First-principles data

transition-state theory on r²SCAN+rVV10 (no better than guessing on published processes) gives the initial uptake of (cyclopentadienyl)tris(dimethylamido)hafnium after the inhibitor butanal (100 Pa; a layer with a one-molecule gap in each cell wherever it stays) on bare Ru(0001) as against amorphous SiO2 with 4.1 × 10¹⁴ OH/cm² (precursor pressure at the surface 10 Pa) (remark: this method missed its lab check on sticking probabilities; first steps on ideal surfaces, not a film's selectivity; one patch of a glass that a learned potential made; the slab has a lower form; this approach missed its lab check on selectivity; uptake on Ru(0001) may be too high) a log10 of the relative uptake rate on Ru(0001) versus SiO2 at 150 °C of -3.3, a log10 of the relative uptake rate on Ru(0001) versus SiO2 at 250 °C of -4.7 and a log10 of the relative uptake rate on Ru(0001) versus SiO2 at 350 °C of -5.7.